DFT results

formula & system & theory & remark & In 3d XPS binding energy shift vs. the mean over In atoms in the defect-free film [eV] \\
\hline
amorphous indium-gallium oxide (3:1 In:Ga) & In atom (neighbours O at 2.08, 2.09, 2.13, 2.21, 2.21 and 2.64 Å; nearest metal Ga at 3.25 Å; 2.59 Å from the defect) at interstitial H (charge +1; as a hydroxyl; nearest metals Ga at 2.2 Å, In at 2.6 Å, In at 2.6 Å, In at 2.7 Å and In at 2.7 Å) & LAK ΔSCF on r2SCAN geometries & not checked against measurements; a learned potential made the glass; without the cell's charged background, about 0.2 eV higher per unit of positive charge & 0.35 \\
amorphous mixed oxide of indium, gallium and zinc in the atomic proportions 3:1:1 & In atom (neighbours O at 2.10, 2.11, 2.20 and 2.21 Å; H at 1.82 Å; nearest metal In at 3.24 Å; 1.82 Å from the defect) at an O vacancy with one H 3.9 Å away (charge +1; as H on metal; the missing O was bonded to 1 In and 3 Zn; the metals nearest to the vacant site are Zn at 2.0 Å, Zn at 2.1 Å, Zn at 2.4 Å, In at 2.5 Å and In at 3.0 Å) & r2SCAN ΔSCF & not checked against measurements; a learned potential made the glass; without the cell's charged background, about 0.2 eV higher per unit of positive charge & 0.23 \\